First-principles data

Compound; Symmetry; Method; Average distance from the Ti site to its 6 nearest neighbors [Å]
GeTi3O8; C2/m; GGA-PBEsol; 1.953
monoclinic ordered Ti₀.₇₅Zr₀.₂₅Se₁.₅Te₀.₅; No. 6; PBE+D3(BJ); 2.615
monoclinic TiPtSe₄; No. 10; PBE+D3(BJ); 2.560